Simulation summary

A15 V3Pd | r²SCAN | ΔEf: -0.15 eV/atom
Cd4ZnTe5 (I-4m2, No. 119) | revTPSS | mean atomic volume: 33.6 Å³ per atom
Zn4Al (C2/m, No. 12) | HSE (remark: without LO-TO splitting) | highest optical phonon frequency at Γ: 267 1/cm
antiperovskite Gd3AlC | SevenNet-l3i5 (machine-learned potential) (remark: without LO-TO splitting) | highest optical phonon frequency at Γ: 263 1/cm
CaSnN2O8 (C2/m, No. 12) | GGA-PBEsol (remark: without LO-TO splitting) | highest optical phonon frequency at Γ: 1158 1/cm
Zn4SeS2Te (I-4, No. 82), -2% biaxial strain parallel to (100) | HISS | theoretical lowest direct band-gap energy E_dir: 2.996 eV
SnPtS2Se2 (C2, No. 5) | TM (remark: doubtful: it includes the strain energy of another functional's geometry) | ΔEf: -0.16 eV/atom
Mg2Zn3Se4Te (Imm2, No. 44), under an applied pressure of 2 GPa | r²SCAN | minimum optical phonon frequency ω_min at the Γ point (imaginary modes negative): 43.10 1/cm | average electronic part of the relative permittivity: 5.672 | long-wavelength index of refraction (isotropic average): 2.382
PbBr3 (C2/m, No. 12), strained +3.38% in shear between [100] and [010] | HSE | theoretical lowest direct band-gap energy E_dir: 2.891 eV
Pb2SiGeC2 (P3m1) | LDA (remark: doubtful: the cell and its end members may not have kept one structure) | Pb2SiGe3–Pb2SiC3 mixing energy (P3m1 endmembers as reference): -34.70 meV/atom
InGa4Sb5 (R3m, No. 160), under an applied pressure of 3 GPa | r²SCAN | mean atomic volume: 28.6 Å³ per atom
Au2AgPdIn2 (C2, No. 5) | MACE-MPA-0 (machine-learned potential) (remark: doubtful: the cells may differ in a second way, such as a distortion that only some of them made, so their differences needn't come from the stated change) | minimum optical phonon frequency ω_min at the Γ point (imaginary modes negative): 44.97 1/cm
Mg2SiO4 (P-3m1, No. 164), -2.4% strain applied along the [1-100] axis | r²SCAN | average transverse strain: 0.638 %
InLaYAl (F-43m, No. 216) | HSE | theoretical electronic band gap: 0.00 eV
D019 Ni3Sn, -0.8% biaxial strain parallel to (0001) | PBEsol+DMFT | long-time d-shell moment in the paramagnet (maximum over sites): 0.092 Bohr magnetons | largest equal-time local magnetic moment of any d shell: 0.982 Bohr magnetons | ratio of the quasiparticle effective mass to the band mass: 1.500
V6CN2 (P312, No. 149) | GGA-PBEsol | ΔEf: -0.95 eV/atom
MgTiCuZn (F-43m) | PET-MAD-S 1.6 (machine-learned potential) | mean atomic volume: 15.0 Å³ per atom
In4P3As (P3m1, No. 156) | vdW-DF3-opt2 | ΔEf: -0.18 eV/atom
KLaSe2 (R-3m, No. 166), lattice parameters set to KSmSe2 values | PET-OMat-S (machine-learned potential) (remark: without LO-TO splitting) | highest optical phonon frequency at Γ: 176 1/cm
CaZn2PBr3 (Pm, No. 6) | LDA | minimum optical phonon frequency ω_min at the Γ point (imaginary modes negative): 44.32 1/cm
WO2 (Fm-3m, No. 225), -0.5% biaxial strain parallel to (001) | r²SCAN | theoretical electronic band gap: 0.00 eV
Ta3NbC2 (Pm, No. 6) | GGA-PBEsol | bulk modulus: 263 GPa
Y4CNO2 (I4/mmm) | HSE (remark: doubtful: it includes the strain energy of another functional's geometry) | ΔEf: -2.16 eV/atom
SrCuNiZn2 (Cmcm, No. 63) | r²SCAN | minimum optical phonon frequency ω_min at the Γ point (imaginary modes negative): 49.01 1/cm